Simulation summary

HfSiO4 (space group P21/c); HSE; calculated band gap: 6.1 eV [observed: HfSiO4 (amorphous): band gap 6.0 eV]
B25C6N25 (space group Cm), start: r²SCAN; GW (G₀W₀@r²SCAN); calculated band gap: 3.4 eV
Ge2Si (space group Cmcm); r²SCAN; calculated band gap: 0.4 eV
triclinic La8Sc8SbAsSe12S8Br2 (space group P1, triclinic); G0W0 with spin-orbit coupling; calculated band gap: 2.1 eV